fully strained (unrelaxed in-plane) epitaxial Co layer on Au(100) | PBEsol (remark: the same calculation in r2SCAN+rVV10 missed its lab check on wetting) | film growth energy per atom for ML 1 with unstrained bulk metal as the reference (negative sign = wetting): 1.40 eV | film growth energy per atom for monolayer 2, referenced to the relaxed bulk metal: -0.19 eV | film growth energy per atom for monolayer 3, referenced to the relaxed bulk metal: 0.24 eV | change in surface free energy from the first ML at 0 K, with the metal chemical potential set to the bulk metal: 2.69 J/m2 | Eb(1 ML) = (E_slab + N E_atom − EML/slab)/N: 4.42 eV | energy per atom to bury the first monolayer beneath the top substrate layer: -0.85 eV
amorphous InGaZnO4, O atom (bonded to 1 In and 3 Zn at 1.94 to 2.13 Å), defect-free, melt-quenched sample 7 | r2SCAN (remark: such values missed their lab check; a learned potential made the glass; the sign means little, as η is near 1) | ¹⁷O NMR quadrupolar coupling parameter C_Q: 1.25 MHz | quadrupolar asymmetry parameter ηQ: 0.92
monoclinic O2Zr in #14, Cu_Zr center, charge 0, spin 1/2, about C1 symmetry, nucleus: Cu with 4 O at 1.81 to 1.89 Å, part of the defect, 3.07 Å from the atom with the most spin | HSE06 (remark: transition-metal guests' couplings missed their lab check) | ⁶³Cu isotropic hyperfine constant: -5.47 MHz | ⁶³Cu anisotropic HFCC T with A∥ = A_iso + 2T: 2.39 MHz
HfO4Zr in #7, Mg_Hf-N_O pair, polar orthorhombic, layer-by-layer Hf/Zr ordering on (001), defect charge +3, O site (nearest neighbors: 2 Hf at 2.04–2.13 Å, 1 Zr at 2.17 Å) | r2SCAN (remark: such values missed their lab check) | initial-state O 1s core-level binding energy shift relative to pristine bulk for an atom 3.2 Å from the defect center (3rd highest value among 4 inequivalent site types at that distance): 0.08 eV | initial-state O 1s core-level shift (ΔBE) from pristine bulk for one atom in the shell 3.2 Å from the defect center, ranked 2nd of the shell's 4 site classes by decreasing value: 0.41 eV | initial-state O 1s core-level binding-energy shift relative to the perfect crystal (single atom 3.2 Å from the defect center, highest value among 4 inequivalent sites at that distance): 0.63 eV | initial-state O 1s core-level binding energy shift relative to the pristine crystal for an atom 3.4 Å from the defect center: 0.67 eV | initial-state O 1s core-level binding energy shift relative to the pristine crystal for an atom 3.5 Å from the defect center: 0.73 eV | initial-state O 1s core-level binding energy shift relative to the pristine crystal for an atom 4.0 Å from the defect center: 0.72 eV